Simulation summary

Calculations on an O vacancy with one H inside, in amorphous InSbO (cation ratio In:Sb = 5:1) (E_F = CBM, chemical-potential references ½O2, ½H2) with DD-PBE0 (remark: a learned potential made the glass; not checked against measurements) yield a std. dev. of formation energy over sites, q = +1 of 0.35 eV.

Calculations on a-In-Sn-Zn-O (In:Sn:Zn = 4:1:1) containing an H_i defect (electron chemical potential at the CBM, ½H2 as the reservoir) with HISS (remark: a learned potential made the glass; not checked against measurements) yield a std. dev. of formation energy over sites, q = +1 of 0.31 eV and a site-to-site standard deviation of the defect formation energy (q = -1, hydride only for q = -1) of 0.41 eV.